Calculated properties

compound  space group  method  result
TaWMo2S5Se3  Pm  PBE+D3(BJ)  mean distance from W to its 6 nearest neighbours 2.454 Å; mean distance from Ta to its 6 nearest neighbours 2.498 Å
NbWTa2S6Se2  Pm  PBE+D3(BJ)  mean distance from W to its 6 nearest neighbours 2.430 Å; mean distance from Nb to its 6 nearest neighbours 2.520 Å
W2Mo2SeTe7  Pm  rev-vdW-DF2  mean distance from W to its 6 nearest neighbours 2.695 Å
NbWO4  P21/c  PBE  mean distance from W to its 6 nearest neighbours 2.037 Å